Simulation summary

r²SCAN predicts that the (110) surface of FrCdI3 [C2/m] (17.4 Å film) has a surface energy of 0.08 J/m².

MACE-MPA-0 (machine-learned potential) gives the (010) surface of FeAuSb4 [P21/c] (6.4 Å film) (remark: doubtful) a surface energy of 0.45 J/m².

r²SCAN predicts that the (110) surface of Ag7Cu3 [P4/mmm] (8.1 Å film) has a density of states within about 0.2 eV of the Fermi level of 0.250 states/eV per atom.

TM predicts that Ba₂Y₄Se₃S₃ [C2/m, monoclinic] has a calculated band gap of 0.00 eV.

r²SCAN predicts that Ba substituting for Sr in cubic perovskite SrFeO3 [Pm-3m] (1 in 7) has a substitution energy of 0.53 eV.

SevenNet-l3i5 (machine-learned potential) predicts that S_O (site 1 of 3) in double perovskite Ca₂AlTaO₆ (1 in 24) has a substitution energy of 4.54 eV.

MACE-MPA-0 (machine-learned potential) predicts that ordered Sn₀.₅Si₀.₅O₂ [Pmmm, orthorhombic] has a volume of 10.4 Å³ per atom.

HISS gives Na₃SbO₄ [P4₁22, tetragonal] an electron effective mass of 0.42 electron masses.

GGA-PBEsol gives a neutral P-on-Rh antisite (site 2 of 2) in LaRh2P2 [P3221] (30-atom cell, from the pure elements) a formation energy of 2.22 eV.

HSE gives the (100) face of rhodium silicide (Rh₂Si) [Pnma, orthorhombic] (10.7 Å film) a work function of 4.39 eV.

HISS gives the intermetallic FeZn₂ (001) surface [Cmcm, orthorhombic] (6.3 Å film) (remark: doubtful) a spin polarisation near the Fermi level of -8.59 %.

GGA-PBEsol predicts that a (010) slab of intermetallic WIrCo₂ (about 9 Å thick ({10-10} on the underlying hexagonal axes), with Rh for the outermost Ir) has a mean distance to the nearest neighbour of 2.460 Å, a height between the outermost atoms of 7.302 Å and a distance from a replaced site to the nearest atom of the rest of the film of 2.519 Å.